compound, space group, theory, lightness in the CIE L*a*b* color space, a* value, yellowness (b*), "CIE 1976 a,b chroma"
Bi2SbAs3, Pmmn, r2SCAN+rVV10, 96, 0.00, 0.00, 0.00
ScRhPdAl, F-43m, DFT (r2SCAN), 68, 13, -1, 13
Hf2MnRh, P4/mmm, DFT (r2SCAN), 78, -3, 0.00, 3
Ca2PtGa10, I4/mmm, DFT (r2SCAN), 81, -2, -2, 2
Ag6ZnAl5, C2/m, DFT (r2SCAN), 87, 0.00, -2, 2
ScZr2P, Cmcm, DFT (r2SCAN), 77, 2, 4, 5
Mg8CuGa2, C2/m, DFT (r2SCAN), 90, 0.00, -2, 2
Sc7Rh2S2, Imm2, DFT (r2SCAN), 71, 5, 9, 10